Computed values

PBEsol ΔSCF on HSE06 geometries predicts that an O atom (bonded to 2 Si at 1.64 to 1.65 Å with an angle of 167°; 2.6 Å into the amorphous SiO2 from the Si0.5Ge0.5/SiO2 interface at the channel's lower face) in a stack of HfO2/SiO2 on Si0.5Ge0.5(001) strained to Si (remark: atoms' shifts narrowly missed their lab check; one small model of the interface; the alloy is an ordered stand-in) has a core-level O 1s binding-energy shift (relative to the mean line inside the amorphous SiO2 on the channel's upper face) of 0.12 eV, an initial-state part of the O 1s shift (relative to the mean line inside the amorphous SiO2 on the channel's upper face) of 0.31 eV and a final-state (screening) part of the O 1s shift (relative to the mean line inside the amorphous SiO2 on the channel's upper face) of -0.19 eV.